Compound, Space group, Theory, Result
V8Cr, I4/mmm, r2SCAN, bulk resistivity times mean free path along the axis where the product is largest 10.5 ×10⁻¹⁶ Ω m²
Ti3RuIr2, "P4/mmm, tetragonal", r2SCAN, bulk resistivity times mean free path along the axis where the product is largest 13.6 ×10⁻¹⁶ Ω m²
Sr2Rh4PtSn3, "P-4m2, tetragonal", r2SCAN, bulk resistivity times mean free path along the axis where the product is largest 30.1 ×10⁻¹⁶ Ω m²
La3Au4Zn2, "Amm2, orthorhombic", r2SCAN, bulk resistivity times mean free path along the axis where the product is largest 18.0 ×10⁻¹⁶ Ω m²
Sc6TeSe3, "P21/m, monoclinic", r2SCAN, bulk resistivity times mean free path along the axis where the product is largest 46.9 ×10⁻¹⁶ Ω m²; degree of transport spin polarisation 7 %
VPd5Al, "P4/mmm, tetragonal", r2SCAN, bulk resistivity times mean free path along the axis where the product is largest 38.7 ×10⁻¹⁶ Ω m²
Ba3Pt4Zn7, C2/m, r2SCAN, bulk resistivity times mean free path along the axis where the product is largest 49.6 ×10⁻¹⁶ Ω m²
Ag5Au, "P4/mmm, tetragonal", r2SCAN, bulk resistivity times mean free path along the axis where the product is largest 10.5 ×10⁻¹⁶ Ω m²
PdAg4Au2, "Cmmm, orthorhombic", r2SCAN, bulk resistivity times mean free path along the axis where the product is largest 22.6 ×10⁻¹⁶ Ω m²
Zr6C3O2, "C2/m, monoclinic", r2SCAN, bulk resistivity times mean free path along the axis where the product is largest 28.7 ×10⁻¹⁶ Ω m²
Ca3Cu2Zn9, "Immm, orthorhombic", r2SCAN, bulk resistivity times mean free path along the axis where the product is largest 18.4 ×10⁻¹⁶ Ω m²
Ag8Se, "I4/mmm, tetragonal", r2SCAN, bulk resistivity times mean free path along the axis where the product is largest 23.7 ×10⁻¹⁶ Ω m²
Bi2CuIrO8, "Cmmm, orthorhombic", r2SCAN+U, bulk resistivity times mean free path along the axis where the product is largest 46.6 ×10⁻¹⁶ Ω m²; degree of transport spin polarisation -64 %
Mg3Pt4Al, P4/mmm, r2SCAN, bulk resistivity times mean free path along the axis where the product is largest 14.8 ×10⁻¹⁶ Ω m²
YCrRh4Ga2, "P4/mmm, tetragonal", r2SCAN, bulk resistivity times mean free path along the axis where the product is largest 127 ×10⁻¹⁶ Ω m²
Ca3Au8Bi, "R3m, rhombohedral", r2SCAN, bulk resistivity times mean free path along the axis where the product is largest 41.9 ×10⁻¹⁶ Ω m²
Y2RhGeSi, "C2/m, monoclinic", r2SCAN, bulk resistivity times mean free path along the axis where the product is largest 38.9 ×10⁻¹⁶ Ω m²; degree of transport spin polarisation 30 %
Y2Ti2Ge2N, "I4/mmm, tetragonal", r2SCAN, bulk resistivity times mean free path along the axis where the product is largest 31.4 ×10⁻¹⁶ Ω m²; degree of transport spin polarisation 40 %
Ca2GaGe, Amm2, r2SCAN, bulk resistivity times mean free path along the axis where the product is largest 125 ×10⁻¹⁶ Ω m²
Li2Ga, Cmcm, r2SCAN, bulk resistivity times mean free path along the axis where the product is largest 22.9 ×10⁻¹⁶ Ω m²
NiCu3Au4, "Pmmm, orthorhombic", r2SCAN, bulk resistivity times mean free path along the axis where the product is largest 9.65 ×10⁻¹⁶ Ω m²
Ca4Mg3, "P6/mmm, hexagonal", r2SCAN, bulk resistivity times mean free path along the axis where the product is largest 14.6 ×10⁻¹⁶ Ω m²
LaY2Cu2Ga2, "R-3m, rhombohedral", r2SCAN, bulk resistivity times mean free path along the axis where the product is largest 40.6 ×10⁻¹⁶ Ω m²
Nb12MnAl3, "Pmmm, orthorhombic", r2SCAN, bulk resistivity times mean free path along the axis where the product is largest 17.3 ×10⁻¹⁶ Ω m²; degree of transport spin polarisation -16 %
ZrPt3Si2, "C2/m, monoclinic", r2SCAN, bulk resistivity times mean free path along the axis where the product is largest 71.8 ×10⁻¹⁶ Ω m²
HfTaMo, "Amm2, orthorhombic", r2SCAN, bulk resistivity times mean free path along the axis where the product is largest 47.7 ×10⁻¹⁶ Ω m²
ScZr4Ti, "P-1, triclinic", r2SCAN, bulk resistivity times mean free path along the axis where the product is largest 29.6 ×10⁻¹⁶ Ω m²
Ba8PdAgAu2, "P2/m, monoclinic", r2SCAN, bulk resistivity times mean free path along the axis where the product is largest 54.5 ×10⁻¹⁶ Ω m²
CoRuGa2, "P4/mmm, tetragonal", r2SCAN, bulk resistivity times mean free path along the axis where the product is largest 15.3 ×10⁻¹⁶ Ω m²
CaNi4C, "P6/mmm, hexagonal", r2SCAN, bulk resistivity times mean free path along the axis where the product is largest 28.1 ×10⁻¹⁶ Ω m²
Sr2Mg3Ir2, "C2/m, monoclinic", r2SCAN, bulk resistivity times mean free path along the axis where the product is largest 30.5 ×10⁻¹⁶ Ω m²
ScIr5, "Cmmm, orthorhombic", r2SCAN, bulk resistivity times mean free path along the axis where the product is largest 12.9 ×10⁻¹⁶ Ω m²